First-principles data

[PBEsol] CuInNi₂S₄ in I4̄2m, No. 121: atomic volume = 17.8 Å³/atom
[r2SCAN+rVV10] Cl₆CoCs₂Rb in Fm3̄m, No. 225: atomic volume = 29.5 Å³/atom